Simulation summary

Task: estimate the r²SCAN result for an O atom (bonded to 1 In and 2 Ga; 2.63 Å from the defect) at an O vacancy (charge 0; the missing O was bonded to 1 In and 3 Ga; nearest metals Ga at 1.4 Å, In at 2.0 Å, Ga at 2.3 Å, Ga at 2.6 Å and Ga at 3.5 Å) in a-In–Ga–Zn–O with cation ratio In:Ga:Zn = 1:2:1 (remark: such values missed their lab check; a learned potential made the glass).
Answer: ¹⁷O quadrupole coupling C_Q (eQV_zz/h) -4.55 MHz and quadrupole asymmetry parameter η 0.78

Q: What does r²SCAN with a full core hole give for an O atom (neighbours Ga at 1.86 Å (which has 4 O), Ga at 1.87 Å (5 O), Ga at 2.09 Å (5 O)) in amorphous indium-gallium oxide (1:5 In:Ga) (defect-free, quenched sample 3, 1 eV broadening, energy scale calibrated to ZnO's measured peak) (remark: not checked against measurements; a learned potential made the glass)?
A: The σ_peak (O K-edge absorption, 1st of 2 peaks) is 1.42 Mb and the O K-edge XAS intensity at the top of peak 2 of 2 (as a cross section) is 0.94 Mb.

Task: estimate the HSE result for B on Si's site next to Si on Hf's site in HfSiO4 (I41/amd) (charge 0, spin 1/2, about C1 symmetry, nucleus: B with 3 O at 1.38 to 1.39 Å, part of the defect, 3.07 Å from the atom with the most spin) (remark: a lower, rearranged state exists; in a test radical the isotropic part was over 25% off the all-electron value).
Answer: isotropic ¹¹B hyperfine coupling constant -0.10 MHz and ¹¹B anisotropic hyperfine constant b (A∥ = a + 2b) 0.69 MHz

Q: What does ωB97X-D3(BJ) give for gaseous Ti(CH3O)3Cl?
A: The net dipole moment is 4.28 D.

Task: estimate the HSE result for Ni on Ti's site in anatase TiO2 (I41/amd) (charge -2, spin 1, about D2d symmetry, nucleus: Ni with 6 O at 2.01 to 2.09 Å, part of the defect and with the most spin) (remark: transition-metal guests' couplings missed their lab check; much of the isotropic part may be the PAW potential's error; the orbital term is left out, and may be large).
Answer: nickel-61 hyperfine coupling tensor eigenvalue closest to zero 70.2 MHz, ⁶¹Ni A-tensor principal value (middle by magnitude) 70.2 MHz, largest-magnitude principal value of the ⁶¹Ni hyperfine tensor 70.6 MHz and core-polarization component of the isotropic ⁶¹Ni HFCC 86.9 MHz

Q: What does RPBE + transition-state theory with a kT/h prefactor give for Si dangling-bond defect of the N_2O≡Si type near the interface of Si₄O₅N₂ on Si(001) (1.9 Å into the amorphous Si4O5N2 from interface 1, total charge 0, reaction: Si-H + H2S → Si-SH + H2) (remark: one path at one site in one model; an end point may not be fully relaxed; not checked against measurements)?
A: The log10 of the zero-point-energy-corrected forward reaction frequency in Hz (s⁻¹) at 125 °C is -13.3 and the log10 of the zero-point-energy-corrected forward reaction frequency in Hz (s⁻¹) at 400 °C is -2.3.

Q: What does r²SCAN+rVV10 give for Sn-doped polar orthorhombic Hf₀.₅Zr₀.₅O₂ (Pca2₁) with Sn on 6.25% of cation sites (clamped to the polar phase's (001) plane at -2% biaxial strain, in its own lowest orientation, one quasi-random Hf15Zr15Sn2O64 cell) (remark: not checked against measurements)?
A: The relative energy with respect to the ferroelectric Pca2_1 film is -21.9 meV per formula unit.

Q: What does PBEsol on rescaled r²SCAN geometries give for a freestanding 0.8-nm-diameter nanowire oriented along the [110] direction of diplatinum silicide (Pt₂Si) (I4/mmm) (18 atoms per repeat, as Pt12Si6, 300 K, current along the wire) (remark: not checked against measurements)?
A: The ballistic-limit conductance (chemical potential shift Δμ = -0.2 eV) is 3.02 G₀, the ballistic-limit conductance (chemical potential shift Δμ = -0.1 eV) is 1.54 G₀, the ballistic-limit conductance (chemical potential shift Δμ = +0.1 eV) is 2.05 G₀ and the ballistic-limit conductance (chemical potential shift Δμ = +0.2 eV) is 2.48 G₀.

Task: estimate the r²SCAN+rVV10 result for the reaction Ga-O + H2S → Ga-SH + H-O of one molecule with one Ga-O bond in Ga₂O₃ (amorphous) (at one 1.85 Å bond picked as typical, with the attacked Ga bonded to 5 O, and the leaving O to 2 Ga at an angle of 126° to the bond, with the molecule beside it, before it reacts) (remark: a learned potential made the glass; other bonds change too).
Answer: Ga–O distance (attacked atom to leaving atom) 1.83 Å, distance of the molecule's sulfur atom from the attacked gallium atom 2.69 Å, distance of the transferred hydrogen atom from the molecule's sulfur atom 1.36 Å and distance between the leaving O and the transferred H 3.90 Å

Task: estimate the PBEsol ΔSCF on r²SCAN+rVV10 geometries result for a surface O atom (bonded to H and Si, and to Ga of the adsorbate; 0.1 Å above the adsorbate-free surface's top heavy atom) beside intact adsorbed GaMe2(OiPr) on α-cristobalite SiO₂(101) surface with 4.9 single silanol groups per nm² (coverage 0.61 per nm²) (remark: its lab check passed, but had no case like this).
Answer: binding energy E_b of the oxygen 1s level with respect to the vacuum level of the surface without adsorbates (calibrated to one measured line) 539.35 eV and O 1s CLS relative to the substrate component 1.41 eV

Q: What does r²SCAN ΔSCF on r²SCAN+rVV10 geometries give for a Cl atom (bonded to Nb; Cl-Nb 2.33 Å) of intact adsorbed NbCl5 on hydroxylated m-HfO₂(-111) slab with 2.3 singly coordinated and 2.3 bridge-bonded OH groups per nm² of surface (coverage 0.76 per nm²) (remark: not checked against measurements; a bond of the surface opens)?
A: The Cl 2p3/2 core-level shift vs. the mean of the 5 Cl atoms bonded to Nb in gas-phase NbCl₅ is -2.28 eV, the initial-state contribution to the Cl 2p3/2 XPS shift relative to Cl bonded to Nb in the isolated NbCl₅ molecule, averaged over 5 such atoms is -1.22 eV and the final-state (screening) contribution to the Cl 2p3/2 binding-energy shift relative to Cl bonded to Nb in gaseous NbCl₅, averaged over 5 such atoms is -1.06 eV.

Task: estimate the r²SCAN with half a core hole result for an O atom (neighbours In at 2.01 Å (which has 4 O), In at 2.14 Å (5 O), In at 2.24 Å (6 O); 2.52 Å from the defect) at an O vacancy (charge 0; the missing O was bonded to 2 In and 1 Ga; nearest metals In at 1.6 Å, Ga at 1.7 Å, In at 2.2 Å, In at 3.1 Å and Zn at 3.5 Å) in amorphous In-Ga-Zn oxide (In:Ga:Zn = 3:1:1) (remark: such values missed their lab check; a learned potential made the glass).
Answer: defect-induced shift of the same atom's O K-edge onset -0.31 eV and O K-edge XANES centroid shift (same atom, with defect minus without) -0.38 eV